YMoW3Cu3O12 in R-3; HSE03 (remark: doubtful: it includes the strain energy of another functional's geometry); energy of mixing from YW4Cu3O12 and YMo4Cu3O12 in the Im-3 structure: -82.65 meV/atom